| crystal | space group | case | expt. | functional | energy at which optical absorption first reaches 10 per micrometre [eV] | reflectance at 589 nm [%] | index of refraction at 589 nm | k at 589 nm | index of refraction at 193 nm | k at 193 nm |
|---|---|---|---|---|---|---|---|---|---|---|
| HfTiFe3As2 | R3m | - | - | revTPSS | 1.143 | 53.62 | 4.639 | 2.864 | 2.049 | 2.387 |
| As4 N3 Na1 O6 | P6/mmm | - | - | HSE06+D3(BJ) | 4.992 | 10.06 | 1.929 | 0.000 | 2.377 | 0.917 |
| LaCu2BiO2Se2 | Cmm2 | - | - | M05 | 3.439 | 22.95 | 2.839 | 0.000 | 2.740 | 1.140 |
| Ag2Li2TiS4 (silver lithium titanium sulfide) | I-42m | +2% uniaxial strain along [001], other dimensions held | - | r2SCAN | 2.516 | 23.82 | 2.907 | 0.001 | 1.982 | 1.023 |
| SrAl2O4 (strontium aluminum oxide) | P21 | -0.5% biaxial strain in the (010) plane | unstrained SrAl2O4 (P21): refractive index = 1.663 (at 589 nm, greatest principal value) | revM11 | 12.42 | 3.554 | 1.465 | 0.000 | 1.512 | 0.000 |
| CaTi2O5 (calcium titanium oxide) | P-1 | - | - | r2SCAN | 3.659 | 16.05 | 2.337 | 0.000 | 2.132 | 1.226 |
| InSe (indium selenide) | P41212 | - | - | r2SCAN | 2.108 | 32.33 | 3.571 | 0.460 | 1.253 | 1.509 |
| InSeCl | Pmmn | - | - | HSE06+D3 | 3.411 | 17.96 | 2.470 | 0.040 | 2.112 | 1.320 |
| MoSe2 (molybdenum selenide) | P-6m2 | at 2 GPa | MoSe2 (P63/mmc) at ambient pressure: refractive index = 4.22 | GW (G0W0@PBEsol) | 2.029 | 41.63 | 4.556 | 0.593 | 1.573 | 2.428 |
| Ca3 Po4 Sr1 | Pm-3m | - | - | HSE06 | 3.174 | 22.51 | 2.805 | 0.003 | 1.966 | 2.224 |
| F2 H4 Mn1 O2 | C2/m | - | - | rev-vdW-DF2 | 5.676 | 5.188 | 1.590 | 0.001 | 1.765 | 0.190 |
| Cd2 Se1 Te3 Zn2 | P-4m2 | - | - | r2SCAN | 2.481 | 26.12 | 3.079 | 0.185 | 1.676 | 2.124 |